First-principles data

F-substituted O dangling bond (one Si back bond) near the amorphous SiO2/monolayer MoS2 interface, in the amorphous SiO2, 3.4 Å away from interface 2 by HSE06+D3(BJ) (remark: one site in one model; shallow levels aren't counted) -> stable charge across the gap of monolayer MoS2 0.00 e